Computed values

Compound, System, Method, Remark, "Binding energy relative to 2 separated H interstitials 4.1 Å deep in amorphous SiO2 (positive for binding), with the Fermi level at the a-InGaZnO4 VBM [eV]", "Binding energy (positive if bound) relative to 2 separate atoms of interstitial H 4.1 Å into the amorphous SiO2, Fermi level at the CBM of amorphous InGaZnO4 [eV]"
O vacancy with 2 added H atoms near the amorphous SiO2/amorphous InGaZnO4 interface, "0.8 Å deep in a-InGaZnO4, measured from interface 1", DFT-HSE06, one site in one model; a lower structure may be missing; the passivant doesn't stay bonded at the defect; includes a wider rearrangement of the stack; an unsure charge correction; its depth differs with its charge; not checked against measurements, 2.06, 2.06